monoclinic zinc hydrogen sulfate in P2₁/c | r2SCAN | isochoric specific heat at 298 K 0.724 J/(g K)
orthorhombic Mn₂CaPN in Cmcm | r2SCAN | isochoric specific heat at 298 K 0.546 J/(g K)
orthorhombic La₂SiO₄Se in Pbcm | r2SCAN | isochoric specific heat at 298 K 0.341 J/(g K)
olivine-type CoMgSiO₄ | r2SCAN+U | isochoric specific heat at 298 K 0.689 J/(g K)
Ca2Mn(PO4)2·2H2O in P-1 | r2SCAN+U | isochoric specific heat at 298 K 0.777 J/(g K)
trigonal ZnMg₂O₃ in P3̄m1 | r2SCAN | isochoric specific heat at 298 K 0.715 J/(g K)
orthorhombic SnAg₂SiTe₄ in Fmm2 | r2SCAN+rVV10 | isochoric specific heat at 298 K 0.219 J/(g K)
monoclinic CrPSeS₃ in C2/m | r2SCAN+rVV10 | isochoric specific heat at 298 K 0.497 J/(g K)